First-principles data

At the harmonic transition-state theory on r²SCAN+rVV10//rev-vdW-DF2 level, the reaction Si3H8* → SiH3SiHSiH3* + H* on Si-terminated Mo3Si(110) precovered with 7.4 Br per nm² (1.35 nm² cell) (remark: the same calculation in rev-vdW-DF2 missed its lab check on clean surfaces' barriers; the layer rearranges into a higher form than its reference, and a lower one may exist; the saddle has no imaginary mode on a rigid slab) shows a log10 of the reverse rate coefficient in s⁻¹ per surface site at 300 °C, for unit coverages of the reacting species of 8.3. According to LDA on r²SCAN+rVV10 geometries, a T-phase (P42/nmc) HfO2 (101) film with 6 layers of metal ions and vacuum on both sides (indexed on a 3.6 × 3.6 × 5.2 Å cell, with 2 H2O taken up on each face, doped with 2 N for O and 1 O vacancy per 45 Å² cell, dopants in the second cation layer at the face with the lower vacuum level before doping) (remark: the same calculation in r2SCAN+rVV10 missed its lab check; includes the doped film's leaving its phase) has an energy of segregation from the center of the slab (negative if exothermic) of 0.024 eV per N. According to DFT (PBEsol), a 3-atom Ta cluster on β-Si3N4(10-10) with 4.5 NH2 and 4.5 NH per nm² (lowest form found, unreacted with the surface) (remark: the same calculation in r2SCAN+rVV10 missed its lab check; may include a change of the surface itself; rests on an intact structure that is metastable against reacting with the surface; the flat form isn't level) has an energy cost of splitting off one atom as an isolated adatom of 5.40 eV. At the HSE06 hybrid DFT level, a S atom occupying an O lattice site (SO) in corundum (aluminum(III) oxide) (charge +1, spin 1/2, about C2 symmetry, nucleus: O with 4 Al at 1.84 to 2.06 Å, 2.74 Å from the atom with the most spin, mean of 2 alike) (remark: this charge is never the stable one) shows a principal component of A(¹⁷O) with the smallest absolute value of -0.82 MHz, a ¹⁷O A-tensor eigenvalue of intermediate magnitude of -1.00 MHz, a ¹⁷O HFC principal value Aii (greatest in magnitude) of -7.91 MHz and a core correction A1c to the ¹⁷O Fermi-contact hyperfine coupling of 1.55 MHz.